Calculated properties

formula; space group; system; functional; remark; result; lab value
(10-10) BaInPd surface; P-62m; 6.7 Å thick layer; HISS; doubtful: it includes the strain energy of another functional's geometry; surface energy 0.6 J m⁻²; -
Au2ORb4; C2/m; -; PBEsol; -; compression modulus 15 GPa; -
ordered ZnS0.375Se0.5Te0.125; Pm; substitutional Sb impurity at the S site (SbS) (site 1 of 3), 1-in-6 replacement; PBEsol; doubtful; "net spin magnetic moment per cell 0.334 Bohr magnetons; maximum site-projected spin moment 0.073 Bohr magnetons"; -
tin(II) sulfide (SnS); P4/nmm; (001) face, 11.5 Å thick layer; HISS+SOC; -; EA 3.3 eV; SnS (Pnma): electron affinity 3.65 eV (single crystal, 300 K, XPS and IPES)
Co3Cu3Ta2; Cm; -; PET-OMat-S (machine-learned potential); without LO-TO splitting; highest optical phonon frequency at Γ 246 cm-1; -
K2NiF4-type Ca2SiO4; I4/mmm; Au substituting for Ca, 1 in 10; r2SCAN+rVV10; -; "net spin magnetic moment per cell 1 Bohr magnetons; maximum site-projected spin moment 0.428 Bohr magnetons"; -
PTeY2; R-3m; substitutional As impurity at the P site (AsP), 14.3% As doping; r2SCAN+SOC; -; near-Fermi-level density of states (DOS, window half-width ≈ 0.4 eV) 0.351 states/eV per atom; -
Mo5Nb5W2; C2/m; neutral Nb vacancy (VNb) (next to 6 Mo, 6 Nb and 2 W), 36-atom host supercell, chemical potentials taken from the elemental phases; PET-OMAD-S (machine-learned potential); -; defect formation energy 3.6 eV; -
AsIn3S3; Cm; -; PET-OMat-S (machine-learned potential); -; min. optical phonon freq. at Γ (imag. as negative) 29.38 cm-1; -
AuAg14Bi; Amm2; neutral Bi-on-Ag antisite (site 5 of 7), 32-atom cell; r2SCAN; -; "average displacement of first-nearest-neighbor atoms away from the defect site 0.077 angstrom; largest displacement of a host atom 0.105 angstrom"; -
Au2GaTe3; Cc; substitutional I impurity at the Te site (ITe) (site 3 of 3), 1-in-18 replacement; mBEEF; -; near-Fermi-level density of states (DOS, window half-width ≈ 0.4 eV) 0.358 states/eV per atom; -
In4PSb3; R3m; (11-20) surface, 11.2 Å film; rev-vdW-DF2; -; EA 4.3 eV; -
VPd8; I4/mmm; Pt substituting for Pd (next to 10 Pd and 2 V), 1 in 24; HSE06; -; near-Fermi-level density of states (DOS, window half-width ≈ 0.4 eV) 0.673 states/eV per atom; -
Mn3Si4; I4/mmm; -; PBEsol; -; "elastic-constant Debye temperature T_D 632.2 K; spin polarization around the Fermi energy -31.55 %"; -
PtRhScZn; F-43m; -; r2SCAN; -; "near-Fermi-level density of states (DOS, window half-width ≈ 0.2 eV) 0.442 states/eV per atom; ⟨v_F⟩ 3.888 10⁵ m/s"; -
dimagnesium silicate (Mg2SiO4); Fddd; (001) face, 10.8 Å thick layer; HISS; -; EA 2.6 eV; -
(11-20) ordered Ba0.5Sr0.5Te surface; R3m; 9.4 Å thick layer; PBEsol+D3(BJ); doubtful: it includes the strain energy of another functional's geometry; surface energy 0.8 J m⁻²; -
(0001) In3Ir2 surface; P-3m1; 22.0 Å thick layer; HISS; -; near-Fermi-level density of states (DOS, window half-width ≈ 0.2 eV) 0.429 states/eV per atom; -
Sc4InGaN2; P-6m2; neutral Ga-on-N antisite, 32-atom cell, from the pure elements; BEEF-vdW; doubtful: it includes the strain energy of another functional's geometry; defect formation energy 6.6 eV; -
(11-20) AcCsS2 surface; R-3m; 8.9 Å thick layer; HLE17; -; calculated bandgap energy 3.2 eV; -
LuAgSn; P63mc; -; r2SCAN; -; volume per atom 23 Å³ per atom; -
Ru2Rh3CoAl6; I4/mmm; neutral Rh vacancy (8-fold site), 24-atom cell, from the pure elements; r2SCAN+rVV10; -; defect formation energy 3.0 eV; -
FrNaS; Cmcm; -; TASK; doubtful; hole conductivity effective mass (directional harmonic mean) 1.443 mₑ; -
nickel disulphide (NiS2); -; (100) surface slab, approximately 9 Å thick, with Te on the outermost S sites; HSE06; -; work function 4.5 eV; -